Compound	Symmetry	Case	Functional	Remark	Specific surface energy [J/m^2]
Nb4AlGeC2	P-6m2	(11-20) surface, 6.3 Å film	rev-vdW-DF2	doubtful: it includes the strain energy of another functional's geometry	2.64
Zr3S	Cmcm	(010) surface, 5.0 Å film	HSE06 hybrid DFT	doubtful: it includes the strain energy of another functional's geometry	1.88
Pb4S2SeTe(1 0 0) surface	C2/m, #12	7.0 Å film	DFT-LDA	doubtful: it includes the strain energy of another functional's geometry	0.80
Be2MgP2(11-20) surface	P-3m1, #164	10.9 Å film	LAK	doubtful: it includes the strain energy of another functional's geometry	0.84